Simulation summary

At the PBEsol+D3 level, AlBN2 in No. 25 (pressurized to 2 GPa) shows a theoretical Eg^dir of 2.450 eV.

At the DFT (LDA) level, In2SeS in No. 187 (remark: doubtful: it includes the strain energy of another functional's geometry) shows an E_form of -0.5 eV per atom.

At the DFT-PBE level, Sc6In2CN in No. 225 shows an E_form of -0.9 eV per atom.

At the rev-vdW-DF2 level, Au6SnSb in No. 25 (at the lattice parameters of Cu6SnSb) shows an electronic density of states near the Fermi level (within about 0.2 eV) of 0.238 states/eV per atom.